Calculated properties

crystal & symmetry & method & theoretical lowest direct band-gap energy E$_{dir}$ [eV] & harmonic mean of the directional hole effective masses [m_0] & Hill-averaged shear modulus G$_H$ [GPa] & aggregate Young's modulus Y (VRH) [GPa] & elastic tensor component C$_{11}$ [GPa] & elastic tensor component C$_{12}$ [GPa] \\
\hline
ordered Zn$_{0.2}$Cd$_{0.8}$S$_{0.8}$Te$_{0.2}$ & No. 82 & DFT-HSE06 & 1.996 & 0.380 & 20.00 & 53.68 & 78.96 & 42.40 \\